Q: What does RPBE//rev-vdW-DF2 give for the elementary step Ru(acac)3* → Ru(CH₃C(O)CHC(CH₂)O)(acac)2* + H* on Ru(0001) with 13.2 Al nm⁻² preadsorbed (1.59 nm² cell, acac: acetylacetonate) (remark: the surface itself rearranges; the search may have missed a lower arrangement of the layer; the reactant is unbound in this method, so this means little)?
A: The activation barrier from the adsorbed reactant is 0.86 eV.